K2PrErSe4 (P2/m)
functional: r2SCAN+rVV10 shifted to the HSE06 gap
refractive index at 589 nm (perpendicular to the ab plane): 2.32
refractive index at 589 nm (along b): 2.51
refractive index at 589 nm (along a): 2.52

Ba₂O₅Ta (#62)
functional: r2SCAN shifted to the HSE06 gap
refractive index at 589 nm (along a): 2.06
refractive index at 589 nm (along b): 2.49
refractive index at 589 nm (along c): 2.66

K2RaF4 (I41/amd)
functional: r2SCAN shifted to the HSE06 gap
refractive index at 589 nm (across c): 1.46
refractive index at 589 nm (along c): 1.47

ILaPo (#59)
functional: r2SCAN+rVV10 shifted to the HSE06 gap
refractive index at 589 nm (along a): 2.81
refractive index at 589 nm (along b): 3.18
refractive index at 589 nm (along c): 2.64

LaO₈PaSi₂ (#119)
functional: r2SCAN shifted to the HSE06 gap
refractive index at 589 nm (across c): 1.91
refractive index at 589 nm (along c): 2.00

Ca3BCNBr2 (Pnma)
functional: r2SCAN shifted to the HSE06 gap
refractive index at 589 nm (along a): 2.10
refractive index at 589 nm (along b): 2.06
refractive index at 589 nm (along c): 2.30

NaCaMoF6 (P-31c)
functional: r2SCAN+U shifted to the HSE06 gap
refractive index at 589 nm (across c): 1.54
refractive index at 589 nm (along c): 1.49

F₃Fe₂O (#63)
functional: r2SCAN+U shifted to the HSE06 gap
refractive index at 589 nm (along a): 1.79
refractive index at 589 nm (along b): 1.96
refractive index at 589 nm (along c): 2.09

EuYAuTe3 (Cmcm)
functional: r2SCAN+rVV10 shifted to the HSE06 gap
refractive index at 589 nm (along a): 3.25
refractive index at 589 nm (along b): 3.29
refractive index at 589 nm (along c): 3.34

Ga2TeSeS (Cc)
functional: r2SCAN+rVV10 shifted to the HSE06 gap
refractive index at 589 nm (at 8° from a): 3.09
refractive index at 589 nm (along b): 3.20
refractive index at 589 nm (nearly perpendicular to the ab plane): 3.39

C14H12Cl2Cu2N6 (C2/c)
functional: r2SCAN+rVV10 shifted to the HSE06 gap
refractive index at 589 nm (nearly perpendicular to the bc plane): 1.66
refractive index at 589 nm (at 9° from c): 2.25
refractive index at 589 nm (along b): 2.33

GeN₆Sr₇ (#60)
functional: r2SCAN shifted to the HSE06 gap
refractive index at 589 nm (along a): 2.60
refractive index at 589 nm (along b): 2.58
refractive index at 589 nm (along c): 2.59